Computed values

formula & symmetry & case & functional & result \\
\hline
(H3O)Al(H5O2)F5·2H2O & Pc & (101) surface, ending in HF over H and, on the other side, ending in F over HO & r2SCAN+rVV10 & mean surface excess energy per unit area 0.50 J m-2; mean tensile surface stress averaged over in-plane directions 0.3 N/m \\
Hf3Si & I4/mmm & (001) surface, ending in HfSi over 2 Hf & r2SCAN meta-GGA & vacuum work function 3.58 eV \\
cubic ZnTe & - & H_i & r2SCAN meta-GGA & ε(−1/+1) − Ev 0.82 eV \\
cubic vanadium iridium germanide (VIrGe) & F-43m & (110)-oriented surface, outermost layer VIrGe, subsurface VIrGe & r2SCAN meta-GGA & mean in-plane tensile surface stress 2.2 N/m \\